Task: estimate the PBE+U result for Pt₃GdSi (P4/nmm).
Answer: net moment 0.00 μB/atom

Task: estimate the LDA result for AlGa₅N₆ (P31m).
Answer: mean electron mass 0.19 m_e

Q: What does GFN1-xTB (tight binding) give for Sn₅SiGe₆ (P31m) (+4.5% shear strain between [1-100] and [11-20])?
A: The energy relative to the unstrained cell is 4.435 meV/atom and the shear stress is 1.099 GPa.

Task: estimate the GGA-PBEsol result for Pd₃Ti₃GeSi₂ (P-62m) (at 12 GPa).
Answer: lattice constant a 6.296 Å, lattice constant c 3.657 Å, density 7.824 g/cm³, mean distance to the nearest neighbour 2.457 Å and mean distance from the Pd site to its 12 nearest neighbours 2.712 Å